First-principles data

r²SCAN gives Zn3W3O8 (P213) a calculated band gap Eg of 1.57 eV.
DD-r²SCANH gives SiO2 (I-42d) a calculated band gap Eg of 10.81 eV. Experimentally, SiO2 (phase not stated) has a band gap of 9.0 eV (indirect).
r²SCAN predicts that MgCdBe2S4 (P2221) has a calculated band gap Eg of 3.52 eV.
r²SCAN gives MgBe4Ga2Si2N8 (P2/c) a calculated band gap Eg of 3.25 eV.